formula  case  functional  remark  IAO-derived net atomic charge q(Cu) in the ground state [e]
a-SiO₂/a-InGaZnO₄ stack (model 2)  added Cu atom (bonded to 3 O at 1.83 to 1.88 Å; 4.5 Å into the amorphous InGaZnO4 from the interface) at Cu on Ga's site with added H (charge 0; spin moment 1 μB; 3.6 Å into the amorphous InGaZnO4 from the interface) in a stack  HSE  one small model of the interface; a lower structure may be missing  1.29